First-principles data

SnGeS2 (space group Pm)
functional: r²SCAN+rVV10
formation energy: -0.42 eV per atom